[optB88-vdW//r2SCAN+rVV10] hydroxylated monoclinic HfO2(-111) surface with 2.3 terminal and 2.3 bridging OH groups per nm², butanethiol adsorbed, 1.31 nm² supercell (remark: not checked against measurements): E_ads of the molecule (negative = bound) = -1.25 eV
[r2SCAN+rVV10] Ru (0001), bare, bis(cyclopentadienyl)dimethylhafnium adsorbed on a full inhibitor layer of acetic acid (bound by AcOH → C2H3O2* + ½ H2; 7.6 per nm²), less one molecule per cell,, 1.57 nm² supercell (remark: not checked against measurements): E_ads of the molecule (negative = bound) = -0.50 eV
[r2SCAN+rVV10] a-Al2O3 with a surface OH coverage of 7.2 per nm², MoOF4 adsorbed on a full inhibitor layer of acetylacetone (enol) (bound by Hacac + OH* → C5H7O2* + H2O; 3.6 per nm²), 1.11 nm² supercell (remark: not checked against measurements; one patch of a glass that a learned potential made; the slab has a lower form): E_ads of the molecule (negative = bound) = -0.69 eV
[r2SCAN+rVV10] Cu (111), bare, bis(ethylcyclopentadienyl)ruthenium adsorbed on a full inhibitor layer of 1,3-diisopropylimidazol-2-ylidene (bound by IiPr → IiPr*; 1.3 per nm²), less one molecule per cell,, 1.48 nm² supercell (remark: not checked against measurements): E_ads of the molecule (negative = bound) = -1.22 eV
[r2SCAN+rVV10] W (110), bare, (cyclopentadienyl)tris(dimethylamido)hafnium adsorbed on a full inhibitor layer of benzenethiol (bound by PhSH → C6H5S* + ½ H2; 2.0 per nm²), less one molecule per cell,, 1.48 nm² supercell (remark: not checked against measurements): E_ads of the molecule (negative = bound) = -2.40 eV
[optB88-vdW//r2SCAN+rVV10] a-SiO2 with a surface OH coverage of 4.1 per nm², tricarbonyl(trimethylenemethane)ruthenium adsorbed on a full inhibitor layer of (dimethylamino)dimethyl(octyl)silane (bound by SiMe2(nOct)(NMe2) + H* → SiC10H23* + C2H7N; 2.8 per nm²), 1.45 nm² supercell (remark: not checked against measurements; one patch of a glass that a learned potential made; the slab has a lower form): E_ads of the molecule (negative = bound) = -1.05 eV
[optB88-vdW//r2SCAN+rVV10] model native oxide of Cu: Cu2O(100), bridging OH coverage 5.6 per nm², H2O adsorbed on a full inhibitor layer of ethanol (bound by EtOH + OH* → C2H5O* + H2O; 5.6 per nm²), 1.43 nm² supercell (remark: r2SCAN+rVV10 missed its lab check on layers' densities and losses): E_ads of the molecule (negative = bound) = -0.14 eV
[optB88-vdW//r2SCAN+rVV10] bare TiN(100), bis(ethylcyclopentadienyl)ruthenium adsorbed on a full inhibitor layer of butanoic acid (bound by nPrCOOH → C4H7O2* + ½ H2; 5.6 per nm²), less one molecule per cell,, 1.78 nm² cell (remark: not checked against measurements): E_ads of the molecule (negative = bound) = -0.95 eV
[rev-vdW-DF2//r2SCAN+rVV10] Pt (111), bare, MoO2Cl2 adsorbed on a full inhibitor layer of pyridine (bound by pyridine → C5H4N* + ½ H2; 4.2 per nm²), 1.67 nm² supercell (remark: not checked against measurements; the adsorbed precursor is ionized, so this holds only at about one per cell): E_ads of the molecule (negative = bound) = -0.83 eV
[HSE06-D3(BJ)//r2SCAN+rVV10] 4H-SiC(0001), with one OH on each top Si atom, (cyclopentadienyl)tris(dimethylamido)hafnium adsorbed, 0.98 nm² cell (remark: not checked against measurements; on the hexagonally stacked one of this polytype's two terraces): E_ads of the molecule (negative = bound) = -0.80 eV
[rev-vdW-DF2//r2SCAN+rVV10] amorphous Si3N4 with 4.3 NH2 and 4.3 NH per nm², tetrakis(dimethylamido)hafnium adsorbed on a full inhibitor layer of (3-aminopropyl)triethoxysilane (bound by APTES → SiC9H22NO3* + H*; 1.7 per nm²), less one molecule per cell,, 1.16 nm² cell (remark: not checked against measurements; one patch of a glass that a learned potential made; the slab has a lower form): E_ads of the molecule (negative = bound) = -0.73 eV
[r2SCAN+rVV10] a-Ta2O5 with a surface OH coverage of 4.7 per nm², H2 adsorbed on a full inhibitor layer of ethanol (bound by EtOH + OH* → C2H5O* + H2O; 4.7 per nm²), 1.27 nm² supercell (remark: this method missed its lab check on layers' densities and losses; one patch of a glass that a learned potential made; the slab has a lower form): E_ads of the molecule (negative = bound) = -0.09 eV